Simulation summary

compound & symmetry & system & theory & remark & result \\
\hline
Au$_{3}$AgBi$_{2}$In$_{2}$ & Pmmm, orthorhombic & - & MS0 & - & density of states within about 0.4 eV of the Fermi energy 0.387 states/eV per atom \\
FeGaIn & Pmmm, orthorhombic & FM state & WC & - & density of states within about 0.4 eV of the Fermi energy 0.742 states/eV per atom; spin polarisation near the Fermi level -27.18 %; maximum local spin moment 0.820 μ_B \\
Mn$_{2}$CoPd$_{9}$ & I4/mmm, tetragonal & I4/mmm ordering, 56% unlike pairs & EV93 & - & density of states within about 0.4 eV of the Fermi energy 0.926 states/eV per atom; spin polarisation near the Fermi level -28.29 %; maximum local spin moment 3.929 μ_B \\
Sn$_{2}$Hg$_{6}$Se$_{6}$TeS & Imm2, orthorhombic & - & optPBE-vdW & - & density of states within about 0.4 eV of the Fermi energy 0.319 states/eV per atom \\
Ti2Nb4Mo8AlAg & C2/m & +0.8% uniaxial strain along [100] & DFT (r2SCAN) & - & density of states within about 0.4 eV of the Fermi energy 0.946 states/eV per atom; E$_{strained}$ − E$_{unstrained}$ 0.632 meV per atom; tension-positive uniaxial stress 1.655 GPa \\
monoclinic tantalum rhenium selenide Ta4ReSe10 & Cm & - & HSE03 & - & density of states within about 0.4 eV of the Fermi energy 0.344 states/eV per atom \\
AgBiTe2 & P4/mmm & - & TASK & - & density of states within about 0.4 eV of the Fermi energy 0.355 states/eV per atom \\
MnIrCoAl & P4222 & - & hybrid DFT (HSE06) & - & density of states within about 0.4 eV of the Fermi energy 0.377 states/eV per atom; spin polarisation near the Fermi level -19.01 %; maximum local spin moment 3.912 μ_B \\
Co2Ge & Pnma & -0.8% uniaxial strain along [010] & DFT (PBEsol) & - & density of states within about 0.4 eV of the Fermi energy 1.092 states/eV per atom; spin polarisation near the Fermi level -20.70 %; maximum local spin moment 0.594 μ_B; E$_{strained}$ − E$_{unstrained}$ 0.543 meV per atom; tension-positive uniaxial stress -1.839 GPa \\
Zr3Pd2Ni2Bi2As2 & Pm & on the lattice of Zr3Pd2Ni2Bi2Sb2 & DFT (PBEsol) & doubtful: a control may not isolate what it is meant to, or may not be quite as described & density of states within about 0.4 eV of the Fermi energy 0.500 states/eV per atom \\
TaNb$_{2}$Mo$_{3}$ & P4/mmm, tetragonal & - & DFT (PBEsol) & - & density of states within about 0.4 eV of the Fermi energy 0.690 states/eV per atom \\
TaNb2Co8Al & R3m & spins ferromagnetic & DFT (r2SCAN) & - & density of states within about 0.4 eV of the Fermi energy 0.994 states/eV per atom; spin polarisation near the Fermi level -13.12 %; maximum local spin moment 1.366 μ_B \\
VPt$_{3}$Se$_{4}$Te$_{4}$ & P3m1, trigonal & spin-restricted & r2SCAN+D3(BJ) & - & density of states within about 0.4 eV of the Fermi energy 0.461 states/eV per atom; energy relative to the ferromagnetically initialized configuration 421.4 meV per V atom \\
Au$_{6}$Sn$_{2}$Bi$_{3}$Sb & Amm2, orthorhombic & uniaxial strain ∥ [001]: +1.6% & optB88-vdW & - & density of states within about 0.4 eV of the Fermi energy 0.426 states/eV per atom \\
NbRu$_{3}$O$_{8}$ & C2/m, monoclinic & pressurized to 5 GPa & BEEF-vdW & - & density of states within about 0.4 eV of the Fermi energy 0.735 states/eV per atom \\
Hf$_{5}$TiC$_{2}$N$_{4}$ & C2/m, monoclinic & +1.5% isotropic strain within the (001) plane & DFT (PBEsol) & - & density of states within about 0.4 eV of the Fermi energy 0.284 states/eV per atom; E$_{strained}$ − E$_{unstrained}$ 9.661 meV per atom; mean in-plane stress σ$_{∥}$ (positive = tensile) 8.911 GPa \\
TaTiIr10 & Pmmm & +1% biaxial strain in the (001) plane & DFT (PBEsol) & - & density of states within about 0.4 eV of the Fermi energy 0.757 states/eV per atom; E$_{strained}$ − E$_{unstrained}$ 4.863 meV per atom; mean in-plane stress σ$_{∥}$ (positive = tensile) 5.698 GPa \\
Ti5Al11 & P4mm & - & SCAN & - & density of states within about 0.4 eV of the Fermi energy 0.438 states/eV per atom \\
SrAuIn & Pnma & - & MS-PBEl & - & density of states within about 0.4 eV of the Fermi energy 0.480 states/eV per atom \\
Cr$_{2}$NiAu & P4/mmm, tetragonal & - & DFT (PBEsol) & - & density of states within about 0.4 eV of the Fermi energy 1.057 states/eV per atom; maximum local spin moment 2.081 μ_B \\
HfNbS$_{4}$ & P$\bar{3}$m1, trigonal & uniaxial strain ∥ [1$\bar{1}$00]: +1.6% & hybrid DFT (HSE06) & - & density of states within about 0.4 eV of the Fermi energy 0.291 states/eV per atom \\
NbMoC$_{2}$ & P$\bar{6}$2m, hexagonal & - & r2SCAN+D3(BJ)-ATM & doubtful: the average over energy may be far from the value at the Fermi level itself, and can even change the other way & density of states within about 0.4 eV of the Fermi energy 0.547 states/eV per atom \\
Sc$_{3}$Ni$_{2}$Cu & P$\bar{3}$m1, trigonal & -0.8% isotropic strain within the (0001) plane & DFT (r2SCAN) & - & density of states within about 0.4 eV of the Fermi energy 0.657 states/eV per atom; E$_{strained}$ − E$_{unstrained}$ 1.251 meV per atom; mean in-plane stress σ$_{∥}$ (positive = tensile) -1.533 GPa \\
Ru3CoCu6Al2 & Cm & - & DFT (PBEsol) & - & density of states within about 0.4 eV of the Fermi energy 0.701 states/eV per atom; spin polarisation near the Fermi level -21.18 %; maximum local spin moment 1.581 μ_B \\